Calculated properties

Slack's formula on r2SCAN's elastic constants predicts that TlNi3ScHf3Te8 (Cm) has a lattice thermal conductivity at room temperature from the Slack model of 0.6 W m-1 K-1.
Slack's formula on r2SCAN+U's elastic constants predicts that MnGe(BO3)2 (R-3) has a lattice thermal conductivity at room temperature from the Slack model of 13.0 W m-1 K-1.